Calculations on trigonal TiTa2V3N6 [P3m1] (constrained to the TiTa2Nb3N6 lattice) with r²SCAN+D3(BJ) yield a magnetic moment of 0.08 Bohr magnetons per atom.
Calculations on Rb4Au4Se2TeS [Imm2] with DFT (LDA) yield an E_f of -0.68 eV per atom.
With DFT (LDA), we obtain for monoclinic Mg2Ge4Te3Se3 [Cm] a theoretical E_g of 0.49 eV.
With DFT-r2SCAN, we obtain for Y2RuAgC [P4/mmm] a mean density of states in a window of roughly ±0.2 eV centred on E_F of 0.445 states/eV per atom.